crystal, space group, system, theory, site-averaged Sn 3d5/2 BE (initial-state approximation) [eV], largest initial-state Sn 3d5/2 core-level shift between any two sites [eV]
orthorhombic Se10Sn4Y9, Cmmm, element: Sn, "r²SCAN, initial state alone", 484.41, 0.00